First-principles data

the reaction CH3NH2* → CH3* + NH2* on Si-terminated C54-TiSi2(111) by RPBE//rev-vdW-DF2 (remark: not checked against measurements) -> reaction energy with each species adsorbed separately -0.60 eV